We ran r2SCAN+rVV10 on tetragonal Cd<sub>4</sub>MnTe<sub>5</sub> [I-4, no. 82] and found that its bulk modulus B<sub>0</sub> is 43 GPa.

We ran r2SCAN0 on orthorhombic Sc<sub>2</sub>TiO<sub>5</sub> [Cmc2<sub>1</sub>, no. 36] and found that its formation energy from the elements is -3.76 eV/atom.

When α-SnS [Pnma] (scheme: MBD-FI, parts: layers) is calculated with HSE06+MBD-FI (on r2SCAN+rVV10's structures), the HSE06 exfoliation energy per unit area with many-body dispersion (MBD-FI) is 33.1 meV/Å^2.

When KMgPO4·6H2O [Pmn21] is calculated with HSE06, the calculated bandgap energy is 6.62 eV.

When a (0001)-oriented hexagonal MgTi<sub>2</sub>B<sub>6</sub> surface [P6/mmm, no. 191] is calculated with r2SCAN, the workfunction is 3.42 eV.

We ran HSE06 on tetragonal Ca<sub>4</sub>As<sub>2</sub>S [I-42d, no. 122] and found that its calculated E<sub>g</sub>^dir is 2.38 eV and its calculated band gap including spin-orbit coupling is 2.30 eV.

We ran r2SCAN on a (111)-oriented cubic NbCoSn surface [F-43m, no. 216] (nonmagnetic calculation) (remark: may be polar) and found that its surface energy γ is 2.17 J/m^2.

When Zn5Se4S [R3m] is calculated with HSE06, the formation energy from the elements is -0.89 eV/atom.